With HSE06 hybrid DFT, we obtain for a two-dimensional structure of WTe2 (space group P-6m2) (1 monolayer) an E_vac − E_VBM of 4.99 eV. With r2SCAN meta-GGA, we obtain for the (100) surface of ordered In0.2Al0.8Sb (space group I-4m2) (thickness t = 4.4 Å) an E_vac − E_VBM of 5.18 eV. Calculations on the (010) surface of PbCd3Se2Te2 (space group Amm2) (thickness t = 15.1 Å) with DFT (PBEsol) yield an E_vac − E_VBM of 5.15 eV. With r2SCAN+rVV10, we obtain for a two-dimensional structure of RhPCl2 (space group P3m1) (3-layer) (remark: doubtful) an E_vac − E_VBM of 7.41 eV. Calculations on a two-dimensional structure of RhSbS3 with r2SCAN+rVV10 yield an E_vac − E_VBM of 5.22 eV. Calculations on the (11-20) surface of Rb2LiRhBr6 (space group P-3m1) (thickness t = 7.3 Å) with r2SCAN meta-GGA yield an E_vac − E_VBM of 6.02 eV. Calculations on a sheet of Hf2S3Se (space group Pm) (1 layer) with MGGAC (remark: doubtful) yield an E_vac − E_VBM of 6.77 eV. Calculations on the (100) surface of ZnSb2 (space group P21/c) (thickness t = 9.8 Å) with DFT (PBEsol) yield an E_vac − E_VBM of 4.42 eV. With r2SCAN+D3(BJ), we obtain for Se substituting for Te (6-fold site) in a sheet of As4S3Te3 (1 in 6) (remark: doubtful) an E_vac − E_VBM of 6.05 eV. With HISS, we obtain for the (010) surface of TlHgCl3 (space group Pnma) (thickness t = 8.6 Å) an E_vac − E_VBM of 7.61 eV. With DFT (PBEsol), we obtain for the (11-20) surface of Sc2GeTe (space group P63/mmc) (thickness t = 4.0 Å) an E_vac − E_VBM of 4.60 eV. Calculations on a sheet of Hf2Zr2S7Se (space group Cm) (2 layers) with r2SCAN+D3(BJ) yield an E_vac − E_VBM of 6.46 eV.